{"formula": "SiGe3", "sg": "P-4m2", "xc": "r2SCAN", "G_VRH [GPa]": 59.59, "VRH Young's modulus [GPa]": 142.4, "ΔE_mix vs. Fd-3m Si and Fd-3m Ge [meV/atom]": 10.34, "Poisson's ratio (Voigt–Reuss–Hill average)": 0.195, "longitudinal sound speed in the polycrystalline material [km/s]": 5.826, "vt (polycrystal) [km/s]": 3.586}